DFT-PBE predicts that the (0001) surface of C40 TaSi2 in P6422 (8.8 Å film) has a density of states within about 0.2 eV of the Fermi level of 0.762 states/eV per atom.